Ga-Zn-O in the amorphous phase (Ga:Zn at. ratio 1:5), Zn atom (bonded to 5 O at 2.01 to 2.11 Å), defect-free, quenched sample 2 by HSE06 on r²SCAN geometries (remark: such values missed their lab check; a learned potential made the glass) => nuclear quadrupole coupling constant C_Q of ⁶⁷Zn 14.3 MHz
In-Zn-O in the amorphous phase (In:Zn at. ratio 1:3), Zn atom (bonded to 4 O; 2.22 Å from the defect) at interstitial H (charge -1; as a hydroxyl; nearest metals Zn at 2.2 Å, In at 2.4 Å, Zn at 2.5 Å, In at 2.6 Å and Zn at 2.6 Å) by HSE06 on r²SCAN geometries (remark: such values missed their lab check; a learned potential made the glass; it may ionize in a larger cell; metals trap two of the electrons, and in HSE06 such forms are almost never as stable as charge +1; includes a lasting rearrangement of the glass) => nuclear quadrupole coupling constant C_Q of ⁶⁷Zn -14.8 MHz